## boron nitride (BN) [F4̄3m, cubic], vacancy–hydrogen complex (V_N–Hᵢ), q = +2, C3v
HSE06 at r²SCAN's lattice results
remark: the H fills the vacancy
H–B bond length at the defect (96-site supercell, single k-point): 1.447 angstrom